Computed values

1. Li4ScNbN4 (space group P2/m), -3% uniaxial strain along [100]: SCAN calculated band gap 1.31 eV
2. Si2CO6 (space group C2), -1.2% uniaxial strain along [010]: DFT (r2SCAN) calculated band gap 7.13 eV
3. PbMgSSe (space group R3m), at 6 GPa: HSE06@PBE (remark: doubtful: the step to a band edge, which was taken from another method's bands, may not hold here) calculated band gap 2.13 eV
4. C15 YIr2 (space group Fd-3m): vdW-DF calculated band gap 0.00 eV; vs measured: band gap = 0 eV (a metal, no gap)
5. GeSi4C5 (space group R3m), on the lattice of SnSi4C5: LAK calculated band gap 2.37 eV
6. ZrHfGeSiO8 (space group I-4), +1.5% uniaxial strain along [100]: HSE06@PBE calculated band gap 6.01 eV
7. Mg5Zn3Se6Te2 (space group P1), P1 order with 58% unlike pairs: DFT (LDA) calculated band gap 1.55 eV
8. GeS, sheet, on the lattice of GeSe: DFT-PBEsol calculated band gap 1.50 eV